Li₂PdO₂ (space group No. 71), (010) surface, 5.7 Å film | GGA-PBEsol | EA: 3.3 eV
SnPtTe₄ (space group No. 12), (100) surface, 5.5 Å film | r²SCAN | EA: 4.9 eV